{"compound": "monoclinic Y₂IrAl", "space_group": "P2₁/m, monoclinic", "method": "DFT (r2SCAN)", "DOS at the Fermi level [per eV per atom]": 0.71}
{"compound": "tetragonal YNi₄Pd₈", "space_group": "I4/mmm, tetragonal", "method": "DFT (r2SCAN)", "plasma energy ħω_p [eV]": 3.82, "√⟨v_F²⟩ [×10⁵ m/s]": 3.35, "figure of merit ρ_0λ [×10⁻¹⁶ Ω m²]": 14.0, "minimum unscreened plasma frequency [eV]": 3.53, "largest principal value of ω_p [eV]": 4.35, "ρλ product along the best axis [×10⁻¹⁶ Ω m²]": 10.1}
{"compound": "monoclinic K₂InSi₄O₁₀(OH)", "space_group": "P2₁/m, monoclinic", "method": "DFT (r2SCAN)", "effective mass of electrons [mₑ]": 0.51}
{"compound": "trigonal YAgMnCl₆", "space_group": "P3̄1c, trigonal", "method": "hybrid DFT (HSE06)", "calculated energy gap [eV]": 4.6}
{"compound": "tetragonal YMg₂Pd₅", "space_group": "I4/mmm, tetragonal", "method": "DFT (r2SCAN)", "interband imaginary permittivity ε″ at 0.5 eV": 74, "interband imaginary permittivity ε″ at 0.75 eV": 47, "interband imaginary permittivity ε″ at 1 eV": 21, "interband imaginary permittivity ε″ at 1.25 eV": 17, "interband imaginary permittivity ε″ at 1.5 eV": 17, "interband imaginary permittivity ε″ at 2 eV": 16}
{"compound": "hexagonal CaHg₂", "space_group": "P6/mmm, hexagonal", "method": "DFT (r2SCAN)", "EFG tensor eigenvalue V_zz for Ca [×10²¹ V/m²]": -0.05, "Ca quadrupolar asymmetry parameter η_Q": 0.00, "magnitude of the Ca quadrupole coupling constant [MHz]": 0.050, "highest ν_NQR(Ca) [MHz]": 0.011}
{"compound": "hexagonal SrZnAl", "space_group": "P6̄m2, hexagonal", "method": "DFT (r2SCAN)", "volume per atom [Å^3/atom]": 26}
{"compound": "YAuSnTe3", "space_group": "Cmcm", "method": "r²SCAN+rVV10", "Y 4d projected DOS at the Fermi level (states/eV per Y atom)": 0.015, "Au 5d projected DOS at the Fermi level (states/eV per Au atom)": 0.011, "Sn 5s projected DOS at the Fermi level (states/eV per Sn atom)": 0.003, "Sn 5p projected DOS at the Fermi level (states/eV per Sn atom)": 0.034, "Te 5s projected DOS at the Fermi level (states/eV per Te atom)": 0.00, "Te 5p projected DOS at the Fermi level (states/eV per Te atom)": 0.020}
{"compound": "tetragonal Nb₄MnRu₃", "space_group": "P4/mmm, tetragonal", "method": "DFT (r2SCAN)", "mean Bader atomic volume of niobium [Å3]": 13.5, "mean Bader atomic volume of manganese [Å3]": 13.9, "mean Bader atomic volume of ruthenium [Å3]": 18.4}
{"compound": "monoclinic Tl₂In₂CrCl₆", "space_group": "C2/m, monoclinic", "method": "r²SCAN+U+rVV10", "n-type DOS effective mass [mₑ]": 6.2, "effective conduction band density of states (300 K) [cm^-3]": 3.8e+20, "energy distance to the next-lowest conduction band with the same spin orientation [eV]": 0.31, "hole eff. mass [mₑ]": 15, "valence band DOS mass [mₑ]": 11, "effective valence band density of states (300 K) [cm^-3]": 9e+20}
{"compound": "cubic Cs₂PbMnCl₆", "space_group": "Fm3̄m, cubic", "method": "r²SCAN+U+rVV10", "magnitude of the Cl quadrupole coupling constant [MHz]": 17.4, "highest ν_NQR(Cl) [MHz]": 8.72}
{"compound": "orthorhombic SrLaCuTeS₂", "space_group": "Cmcm, orthorhombic", "method": "r²SCAN+rVV10", "formation energy [eV per atom]": -1.8}
{"compound": "CdZnTeSe", "space_group": "R3m", "method": "r²SCAN+rVV10", "Cd 4d electron count per atom (filled states)": 10, "Cd 4d-band center vs. VBM (occupied states) [eV]": -8.63, "Zn 3d electron count per atom (filled states)": 10, "Zn 3d-band center vs. VBM (occupied states) [eV]": -7.26, "Te 5s electron count per atom (filled states)": 1.9, "Te 5s-band center vs. VBM (occupied states) [eV]": -11.16}
{"compound": "cubic Pb₂CrTaO₆", "space_group": "Fm3̄m, cubic", "method": "r²SCAN+U", "size of the spin moment per chromium atom with spin-orbit interaction included [Bohr magnetons]": 2.40}
{"compound": "orthorhombic Cu₅Ag", "space_group": "Pmmm, orthorhombic", "method": "DFT (r2SCAN)", "remark": "metallic, and in good metals electrons carry most of the heat", "B/G": 3.16, "longitudinal speed of sound [km s⁻¹]": 4.70, "transverse elastic wave velocity v_t [km s⁻¹]": 2.22, "mean sound speed [km s⁻¹]": 2.49, "Debye temp. [K]": 320, "minimum phonon thermal conductivity [W/(m·K)]": 0.94}
{"compound": "monoclinic C₃₂H₂₄N₂O₂", "space_group": "C2, monoclinic", "method": "r²SCAN+rVV10", "mean Bader atomic volume of carbon [Å3]": 10.6, "mean Bader atomic volume of hydrogen [Å3]": 6.7, "mean Bader atomic volume of oxygen [Å3]": 18.7, "mean Bader atomic volume of nitrogen [Å3]": 10.4}